Calculated properties

r²SCAN predicts that Heusler Rh2CuSn (remark: not checked against measurements) has a Sn s contribution to the projected density of states at the Fermi level of 1 % and a Sn p-orbital share of the PDOS at EF of 6 %.

PBE0-D3(BJ)//ωB97X-D3(BJ) gives the gas-phase dissociation PPhCl2 → PPhCl + Cl (remark: not checked against measurements) a bond dissociation energy at 0 K of 3.23 eV.

r2SCAN+rVV10 gives ethylenediamine adsorbed on α-cristobalite SiO2(101) with 4.9 single silanols per nm² (coverage 0.61 per nm², intact) a min. d(H···N), H-bond with surface O-H as the donor of 1.63 angstrom, a largest C-N bond length change upon adsorption of 0.021 angstrom, a largest C-H bond length change upon adsorption of -0.013 angstrom and a largest change in C–C bond distance upon adsorption of 0.011 angstrom.

LAK on r2SCAN geometries gives an O atom (bonded to 1 Ga and 3 Zn; 3.04 Å from the defect) at interstitial H (charge +1; as a hydroxyl; nearest metals Zn at 2.4 Å, Zn at 2.5 Å, Zn at 2.7 Å, In at 3.1 Å and Ga at 3.4 Å) in amorphous InGaZnO4 of low density (5.53 g/cm³) (remark: such values missed their lab check; a learned potential made the glass; includes a lasting rearrangement of the glass) a ¹⁷O quadrupolar coupling constant C_Q of 1.61 MHz.

r²SCAN gives an oxygen–silicon divacancy in zircon-type HfSiO4 (charge -2, atom: O with 2 Hf at 1.96 Å, 1.8 Å from the defect) an O Bader charge q (ground state) of -1.17 e and a defect-induced change in the Bader charge on oxygen of 0.31 e.

PBEsol on HSE06 geometries predicts that Zn-site Si paired with a vacancy on the Zn sublattice in wurtzite ZnO [P6_3mc] (charge +1, spin 1/2, about C1 symmetry) has a combined contribution of all oxygen atoms to the net spin magnetisation of 0.87 electrons, a combined contribution of all silicon atoms to the net spin magnetisation of 0.00 electrons and a combined contribution of all zinc atoms to the net spin magnetisation of 0.13 electrons.

PBEsol on r2SCAN geometries predicts that one impact of a neutral 6.8 eV Xe atom on bare Pt(111) (incident at 45° from the normal, on a line that passes 1.69 Å from Pt at the top and 0.41 Å from Pt at the top, slab at 0 K, at the moment of the greatest force on the projectile) (remark: not checked against measurements; one trajectory, not a mean) has a potential energy relative to the slab at rest and the projectile at infinity of 1.69 eV.

r2SCAN+rVV10 gives a surface Al atom (bonded to F and 3 O, and to 2 F of the adsorbate; 3.4 Å below the adsorbate-free surface's top heavy atom) beside intact adsorbed WF6 on a-Al2O3 (7.2 F/nm²) (coverage 0.90 per nm²) (remark: one small patch, and a learned potential made the glass; the surface is metastable, as it has a lower form; a bond of the surface opens) an Al–F bond length of 1.77 angstrom, a shortest Al–O bond length of 1.80 angstrom, a max. Al-O bond distance of 1.89 angstrom, a shortest Al–F bond length to the adsorbate of 1.88 angstrom and a d_max(Al–F) to the adsorbate of 2.00 angstrom.

r2SCAN+rVV10//rev-vdW-DF2 predicts that the surface step NH3* + F* → NH2* + HF* on the Al/Ir-terminated (110) face of IrAl (remark: not checked against measurements) has a ΔE of reaction with adsorbates at infinite separation of 0.79 eV.

one-shot HSE06 on r2SCAN+rVV10 orbitals and geometries predicts that a free-standing (101) slab of polar orthorhombic (Pca21) ZrO2 with 8 cation layers (polar axis c, in-plane lattice relaxed, with areas as cut, with 1 × (OH⁻ added on the positive face and H⁺ added on the negative face) per 37 Å² cell) (remark: not checked against measurements) has a surface energy γ (mean of both faces, relative to the crystal and free H2O at 0 K) of 1.07 J m⁻², an energy measured from the monoclinic (P21/c) bulk and a reservoir of free H2O at 0 K of 372.0 meV per cation and an E_rel of the parent crystal (reference: bulk monoclinic P21/c) of 62.4 meV per cation.

HSE06 gives near-interface oxygen vacancy in a-HfO2/a-Al2O3 (0.5 Å into the amorphous HfO2 from interface 2, at a site bonded to 1 Al + 3 Hf) (remark: one site in one model; a metastable level; not converged with the cell's size; a lower structure may be missing; this method missed its lab check; includes rebonding) an unrelaxed trap level (+1 → +2, initial-state geometry) above the valence band top of amorphous HfO2 of 1.81 eV, a reorganisation energy released in charge state +2 after vertical charge transition from +1 of 2.54 eV and a mass-weighted distortion ΔQ (+2/+1) of 21.7 amu^½ Å.

r2SCAN with HSE06 band edges gives N-site H in Ta3N5 [Cmcm] (on the 8f site with 3 Ta neighbours at a mean 2.01 Å) (remark: a further charge may be stable) a highest stable charge q of 2 e and a lower limit of the stable charge states of 0.00 e.

r²SCAN predicts that an O atom (bonded to 3 In and 1 Zn; 3.69 Å from the defect) at an O vacancy (charge 0; the missing O was bonded to 2 In and 1 Zn; nearest metals Zn at 1.7 Å, In at 1.7 Å, In at 2.1 Å, In at 3.2 Å and In at 3.4 Å) in amorphous oxide of In and Zn in the atomic ratio 1:1 (remark: not checked against measurements; a learned potential made the glass; with the core hole its sign may differ) has an initial-state O 1s core-level shift (CLS) from the mean O binding energy in the defect-free film of -0.17 eV and an initial-state oxygen 1s core-electron binding energy minus that of the same atom without the defect of 0.19 eV.

RPBE//rev-vdW-DF2 predicts that the reaction SiCl3F* → SiCl3* + F* on Si-terminated Mo5Si3(110) has an energy of the activated complex relative to the reactant in the gas phase of 1.30 eV.

r2SCAN on HSE06 geometries predicts that Au on Si's site in beta-Si3N4 [P63/m] (charge +1, spin 1, about C1 symmetry, nucleus: Si with 4 N at 1.70 to 1.77 Å, 1.77 Å from the atom with the most spin) (remark: the isotropic part lacks core polarization) has a ²⁹Si isotropic hyperfine coupling constant of 8.06 MHz and a ²⁹Si anisotropic HFCC A_aniso (A∥ = A_iso + 2A_aniso) of -0.28 MHz.

rev-vdW-DF2//r2SCAN+rVV10 predicts that the etch step (*Ge)GeCl3 + *Ge-Cl → *Ge-*Ge + GeCl4(g), where the two that stay were already bonded before the step (GeCl4 leaving, with a neighbour's Cl; once the site has reacted with 2 HCl) on dimer-reconstructed Ge(100)-(2×1) surface with each dimer atom capped by one Cl (1.28 nm² cell) (remark: r2SCAN+rVV10 missed its lab check on barriers; includes the strain of a crowded layer) has an activation energy barrier of 0.97 eV and a reverse barrier height referenced to the adsorbed products of 0.41 eV.

a collision-limit estimate on ωB97M-V//PBE0-D3(BJ) gives the gas-phase reaction Sn(NH2)3(NMe2) → Sn(NH2)3 + NMe2 (remark: not checked against measurements) an upper limit of log10 k∞ (k∞ in s⁻¹) at 200 °C of -7.5, an upper limit of log10 k∞ (k∞ in s⁻¹) at 300 °C of -2.8 and an upper limit of log10 k∞ (k∞ in s⁻¹) at 400 °C of 0.5.

B2GP-PLYP-D3(BJ)//ωB97X-D3(BJ) gives the gas-phase ion-pair formation e⁻ + Mo(Me-amd) → Mo⁺ + Me-amd⁻ + e⁻ (Me-amd: N,N'-dimethylacetamidinato) (remark: not checked against measurements) a thermochemical onset at 0 K of 8.09 eV.

r²SCAN gives Cl at the Rh Σ11 (113) symmetric tilt GB with [1-10] tilt axis (fcc) (substituting for Rh 1.3 Å from the boundary plane, one solute atom per 0.84 nm²) (remark: this method missed its lab check) a dopant or impurity segregation energy, bulk Rh substitutional site as zero (negative if trapped) of -0.82 eV.

RPBE on rescaled r2SCAN geometries gives a free-standing 0.44 nm thick (0001) film of TaSi2 [P6222] (2 atomic layers, 300 K, current along [11-20]) (remark: not checked against measurements) a conductance per unit width in the ballistic limit of 3.98 G₀/nm, a Sharvin conductance per unit area of 0.699 ×10¹⁵ S/m², a per-area ballistic conductance ratio (G/A)/(G/A)_bulk of 1.89 and a relative conductivity σ/σ_bulk (constant-τ approximation, same τ for both) of 2.30.

PBEsol predicts that Co randomly substituted for Si in CoSi [P2_13] (12.0 per 100 lattice sites, or 24% of the Si sites, begun with parallel moments) has a typical nearest-neighbor distance d(Si–Si) of 2.69 angstrom, a typical dNN(Si→Co) of 2.27 angstrom and a typical nearest-neighbor distance d(Co–Co) of 2.39 angstrom.

rev-vdW-DF2 predicts that a single N-for-Ti substitution in the uppermost atomic plane of Ti(0001) (N relaxes off the site) (remark: magnetic, but relaxed without spin) has a height of N relative to the top atomic plane of the clean surface of -0.93 angstrom, a displacement Δr of N from its nominal lattice site of 1.89 angstrom, a r(N–nearest Ti) of 1.99 angstrom, a net charge on nitrogen (Bader partitioning) of -1.70 e and a maximum host-atom displacement Δr_max of 0.21 angstrom.

r²SCAN gives the junction with 2 monolayers of bcc Ta(110) between two fcc Rh(111) electrodes (listed from the bottom up, matched at 11:9:11 surface cells, strained by up to 0.4%, each crystal's close-packed rows turned from the last one's by 5° then 5°, the two leads aligned) (remark: an idealized interface) a bottom Rh net Bader charge per unit interface area of -6.5 e/nm², a Bader net charge per nm² of interface, Ta of 13.0 e/nm² and a net Bader charge of the upper Rh normalised to interface area of -6.5 e/nm².

HSE06 predicts that an Ar interstitial defect in 3C-SiC (remark: the carriers may be the host's own; a lower state may be missing; this method missed its lab check) has a highest stable charge q of 2 e and a lower limit of the stable charge states of 0.00 e.